First-principles data

substrate-free ultrathin film of anatase-type TiO2 (parent space group I41/amd, (100) orientation, 6 cation layers), clean surface by r2SCAN+rVV10 (remark: not checked against measurements) => ECN of cation layer 1 from each surface, averaged over the two sides 4.5, ECN of cation layer 2 from each surface, averaged over the two sides 5.6, ECN of cation layer 3 from each surface, averaged over the two sides 5.9
alpha-AlF3 (space group No. 167), As on the F site by r2SCAN meta-GGA => N_unpaired (q = +4) 0.0, N_unpaired (q = +3) 1, N_unpaired (q = +2) 0.0, N_unpaired (q = +1) 1, N_unpaired (q = 0) 0.0, N_unpaired (q = -1) 1
amorphous HfO2 with 6.7 OH/nm², reaction O-H* + HfCp2Cl2 → O-Hf(C5H5)2Cl* + HCl (HfCp2Cl2 = dichlorobis(cyclopentadienyl)hafnium) at a full inhibitor layer of butanethiol (bound by BuSH + OH* → C4H9S* + H2O; 3.3 per nm²), less one molecule per cell,, lateral cell area: 1.19 nm² by rev-vdW-DF2//r2SCAN+rVV10 (remark: not checked against measurements; from a constrained structure, not a true saddle; one patch of a glass that a learned potential made) => TS energy relative to separated reactants -0.57 eV, activation energy Ea referenced to the adsorbed state 0.20 eV, change in transition-state energy due to the inhibitor (inhibited − uninhibited, most favorable site on each) -0.22 eV
a shorted capacitor of polar (Pca21) Hf0.5Zr0.5O2 (001) between W(110) electrodes, 8 cation planes thick, ordered alloy, bcc W strained to fit the film, abrupt single-domain model, polarization counted from cubic fluorite, with 1/2 O removed for each outermost cation at its top interface, polarized away from the top interface by r2SCAN+rVV10 (remark: not checked against measurements) => n-type Schottky barrier shift at the top interface with respect to the stoichiometric case -0.02 eV
Zn on In's site with added H near the interface of amorphous Al2O3 on bixbyite In2O3(001), 3.9 Å into the bixbyite In2O3 from interface 1 by HSE06 hybrid DFT (remark: one site in one model; this method missed its lab check) => isotropic hyperfine coupling constant A_iso of the 17O nucleus with the most spin density, charge state +1 -45.4 MHz
bare TiN(100), reaction BuCCH → C6H9* + H* (by C-H scission, with the H going to the surface's N; BuCCH = 1-hexyne), 1.16 nm² cell, gas at 10 Pa by transition-state theory on rev-vdW-DF2//r2SCAN+rVV10 (remark: this method missed its lab check on sticking probabilities; the product can fall back, so it assumes a further step that takes 1 s; with estimated vibrations) => base-10 logarithm of the per-site net rate in s⁻¹ at 150 °C, assuming no competing reactions -12.8, base-10 logarithm of the per-site net rate in s⁻¹ at 250 °C, assuming no competing reactions -13.0, base-10 logarithm of the per-site net rate in s⁻¹ at 350 °C, assuming no competing reactions -13.1, base-10 logarithm of the per-site net rate in s⁻¹ at 450 °C, assuming no competing reactions -13.1
α-cristobalite SiO2(101) with 4.9 single silanols per nm², C atom (in C8H11O2Si; bonded to 2 C and Si) of the adsorbed product of the step O-H* + SiPh(OMe)3 → O-SiPh(OMe)2* + MeOH, coverage 0.61 per nm² by r2SCAN ΔSCF on r2SCAN+rVV10 geometries (remark: not checked against measurements; the product may have lower forms) => core-level C 1s binding-energy shift (relative to C bonded to 2 C and Si in gaseous SiPh(OMe)3) 0.30 eV, initial-state part of the C 1s shift (relative to C bonded to 2 C and Si in gaseous SiPh(OMe)3) 0.84 eV, final-state (screening) part of the C 1s shift (relative to C bonded to 2 C and Si in gaseous SiPh(OMe)3) -0.54 eV
clean AlN(10-10) surface, Si atom (in C4H13N2Si; bonded to H and 2 N, and to N of the surface) of reacted SiH(NMe2)3 (split into C4H13N2Si (on Al and N) and C2H6N (on Al)), adsorption density 1.08 nm⁻² by r2SCAN ΔSCF on r2SCAN+rVV10 geometries (remark: its lab check passed, but had no case like this; other products may be lower) => silicon 2p3/2 ionisation energy referred to the adsorbate-free surface's vacuum level after calibration against a single measured line 106.38 eV